Calculated properties

Calculations on the Ge_{Al} defect (site 6 of 10) in trigonal AgAl5 in P3m1 (1 in 40) with DFT-PBEsol yield an energy of substitution of 0.30 eV. With r2SCAN+rVV10, we obtain for the Te_{Br} defect (2-fold site) in tetragonal Rb2NaScBr6 in I4/m (1 in 30) an energy of substitution of 3.33 eV. Calculations on N substituting for S (site 2 of 2) in SeS in P212121 (1 in 16) with r2SCAN+D3(BJ)-ATM (remark: doubtful: it includes the strain energy of another functional's geometry) yield an energy of substitution of 2.50 eV. Calculations on the Zn_{Ga} defect (site 4 of 5) in triclinic InGa5As3Sb3 in P1 (1 in 20) with hybrid DFT (HSE06) (remark: doubtful) yield an energy of substitution of 0.66 eV. Calculations on the Pb_{Ir} defect (site 2 of 2) in orthorhombic TaIr in Pmma (1 in 12) with DFT-PBEsol yield an energy of substitution of 2.96 eV. With hybrid DFT (HSE06), we obtain for the Au_{Cu} defect (next to 12 Cu) in tetragonal AgCu4 in I4/mmm (1 in 20) an energy of substitution of -0.29 eV. Calculations on the P_{Se} defect (6-fold site) in rhombohedral Sb2Se2Te in R3m (1 in 14) with SevenNet-0+D3(BJ) (machine-learned potential) yield an energy of substitution of 0.82 eV. Calculations on the Au_{Ru} defect in tetragonal SrRu2GeAs in I4mm (1 in 10) with MACE-MPA-0 (machine-learned potential) yield an energy of substitution of 0.62 eV. Calculations on Bi substituting for As (site 5 of 7) in InGa6As7 in Cm (1 in 21) with DFT (r2SCAN) yield an energy of substitution of 1.21 eV. With hybrid DFT (HSE06), we obtain for the Ge_{Ga} defect (site 1 of 6) in rhombohedral InGa6P3As4 in R3m (1 in 18) an energy of substitution of 1.84 eV. Calculations on the S_{As} defect (site 3 of 8) in rhombohedral ordered In0.625Al0.375As in R3m (1 in 24) with hybrid DFT (HSE06) (remark: doubtful: it includes the strain energy of another functional's geometry) yield an energy of substitution of 0.75 eV. With WC, we obtain for the F_{O} defect (site 1 of 3) in trigonal Ba5Co5O14 in P-3m1 (1 in 14) (remark: doubtful: it includes the strain energy of another functional's geometry) an energy of substitution of -1.76 eV. Calculations on the Ca_{Zn} defect in LN-type ZnTiO3 (1 in 8) with SevenNet-0+D3(BJ) (machine-learned potential) yield an energy of substitution of -3.66 eV. Calculations on Ga substituting for Sb in Zr6PtSb2 in P31m (1 in 12) with DFT (r2SCAN) yield an energy of substitution of 0.94 eV. Calculations on the Se_{P} defect (site 1 of 3) in hexagonal Ce2Fe12P7 in P-6 (1 in 14) with PET-OMat-S (machine-learned potential) yield an energy of substitution of 1.77 eV. Calculations on Se substituting for As in In4NP2As in Pm (1 in 4) with DFT-PBEsol yield an energy of substitution of -1.00 eV.